First-principles data

TaWMoRh in P4mm was studied in SCAN, where its V/N equals 16 Å3/atom.
Mo3Ru2Cu intermetallic in No. 123 was studied in r2SCAN, where its V/N equals 14 Å3/atom.